Calculated properties

## amorphous In-Ga oxide (In:Ga = 1:2), Ga atom (bonded to 5 O; 3.93 Å from the defect) at an O vacancy holding one H (charge -1; as H on metal; the missing O was bonded to 1 In and 2 Ga; nearest metals Ga at 1.6 Å, In at 1.7 Å, Ga at 2.1 Å, Ga at 3.2 Å and Ga at 3.8 Å)
DFT-r2SCAN results
remark: such values missed their lab check; a learned potential made the glass; metals trap two of the electrons, and in HSE06 such forms are almost never as stable as charge +1
quadrupole coupling C_Q of ⁷¹Ga: -23.1 MHz
field-gradient asymmetry η: 0.28

## gas-phase reaction Ir(Me-amd)(CO)2 → Ir(CO)2 + Me-amd, Me-amd: N,N'-dimethylacetamidinate
a collision-limit estimate on CCSD(T)//PBE0-D3(BJ) with Lindemann falloff results
remark: not checked against measurements; spin-orbit coupling is treated only roughly; the program warned about an electronic state
log10 of an upper bound on the rate constant in s⁻¹ (300 °C, in 100 Pa of N2): -19.4

## Nb₂O₅ (amorphous), reaction Nb-O + CH3OH → Nb-OCH3 + H-O of one molecule with one Nb-O bond, mean over 3 typical bonds
r²SCAN+rVV10 results
remark: this method missed its lab check on reaction energies; a learned potential made the glass; the search is unsure in glasses with a metal; at some sites the attacked bond doesn't fully break; the search may have missed a lower form; at some sites it includes a lasting rearrangement of the glass
reaction energy (from the free gas and the empty glass, negative if favourable): 0.18 eV

## Ir(acac)(CO)₂* → Ir(CO)₂* + acac* on Ir(111) with 6.2 CH₃ nm⁻² preadsorbed, 1.61 nm² cell, acac: acetylacetonate
r²SCAN+rVV10//rev-vdW-DF2 results
remark: the same calculation in rev-vdW-DF2 missed its lab check on clean surfaces' barriers; DFT didn't follow the whole path
activation barrier from the adsorbed reactant: 1.85 eV
energy of the transition state relative to the gas-phase reactant: -0.51 eV
energy of the transition state less that on the clean surface, both relative to the gas: 1.89 eV

## HfSiO4 (space group I41/amd), Co on Hf's site, charge 0, spin 5/2, about Cs symmetry, nucleus: Hf with 8 O at 2.08 to 2.28 Å, 3.84 Å from the atom with the most spin
DFT-HSE06 results
remark: hardly checked against measurements for such a metal; the isotropic part lacks core polarization
principal ¹⁷⁷Hf hyperfine value (smallest in size): -3.35 MHz
principal ¹⁷⁷Hf hyperfine value (middle in size): -3.41 MHz
principal ¹⁷⁷Hf hyperfine value (largest in size): -3.63 MHz

## reaction Ru(dmbd)(CO)3* → Ru(CO)3* + dmbd* on Al-terminated RuAl(100) precovered with 22.3 Ru per nm², 1.61 nm² cell, dmbd: 2,3-dimethylbutadiene
r²SCAN+rVV10//rev-vdW-DF2 results
remark: the same calculation in rev-vdW-DF2 missed its lab check on clean surfaces' barriers; may include the slab's own magnetism; an adsorbed state may be short-lived; it may split as it lands; the surface itself rearranges; the layer rearranges into a higher form than its reference, and a lower one may exist; the search may have missed a lower arrangement of the layer; no saddle was found on the path
energy of the proposed path's top above the adsorbed reactant: 0.20 eV

## TiB2 (space group P6/mmm), interstitial Cl, under 1 bar of Cl2, if no compound forms
PBEsol on rescaled r²SCAN geometries results
remark: not checked against measurements
log10 of the solubility in Cl atoms per host atom (100 °C): -160.8
log10 of the solubility in Cl atoms per host atom (400 °C): -91.5
log10 of the solubility in Cl atoms per host atom (800 °C): -59.3

## amorphous In-Ga-Zn oxide (In:Ga:Zn = 3:2:1), O atom (bonded to 2 In and 2 Ga at 1.90 to 2.43 Å), defect-free, quenched sample 4
HSE06 on r²SCAN geometries results
remark: such values missed their lab check; a learned potential made the glass
quadrupole coupling C_Q of ¹⁷O: 3.82 MHz

## diamond (C), zirconium at a substitutional site, charge -1, spin 1/2, about D2d symmetry, nucleus: C with 4 C at 1.53 to 1.57 Å, 2.96 Å from the atom with the most spin, mean of 8 alike
DFT-HSE06 results
principal ¹³C hyperfine value (smallest in size): 5.54 MHz
principal ¹³C hyperfine value (middle in size): 5.75 MHz
principal ¹³C hyperfine value (largest in size): 6.99 MHz
core-polarization part of the isotropic ¹³C hyperfine coupling: 0.35 MHz

## GaAl₃P₄ (space group No. 215), carbon incorporated on the aluminum sublattice, an ordered alloy
DD-RSH-CAM results
remark: a charge may not be stable; this method missed its lab check on levels
zero phonon line (hole capture at charge 0): 1.84 eV
relaxation energy (hole capture at charge 0): 0.94 eV
mean phonon energy (hole capture at charge 0): 23 meV
lower bound on the Huang Rhys factor (hole capture at charge 0): 40.4
classical barrier to nonradiative capture (hole capture at charge 0): 0.21 eV
emission peak if radiative (hole capture at charge 0): 0.90 eV

## non-crystalline Ga-Zn oxide of metal composition Ga:Zn = 2:1, Ga atom (with a share of the trapped electrons; neighbours O at 1.81, 1.96 and 1.99 Å; nearest metal Ga at 2.59 Å; 1.46 Å from the defect) at an O vacancy with one H 2.8 Å away (charge -1; as H on metal; the missing O was bonded to 2 Ga and 1 Zn; the metals nearest to the vacant site are Ga at 1.5 Å, Ga at 1.5 Å, Zn at 2.6 Å, Ga at 3.5 Å and Zn at 3.5 Å)
DFT-r2SCAN results
remark: not checked against measurements; a learned potential made the glass; metals trap two of the electrons; without the cell's charged background, about 0.2 eV higher per unit of positive charge; with the core hole its sign may differ
initial-state Ga 1s binding-energy shift (relative to its element's mean in the defect-free film): -0.10 eV
initial-state Ga 1s binding-energy shift (relative to the same atom without the defect): -0.04 eV

## β-Ga₂O₃, rhenium incorporated on the gallium sublattice, on the Ga site with 6 O neighbours at a mean 2.00 Å, net spin 2 μB at charge +2 and 3 μB at charge +1
DFT-HSE06 results
remark: the carrier changes its orbital on the way; such barriers missed their lab check, and real ones can be far lower
classical capture barrier from the configuration-coordinate curves (electron capture at charge +2): 0.48 eV
Marcus capture barrier (electron capture at charge +2): 0.51 eV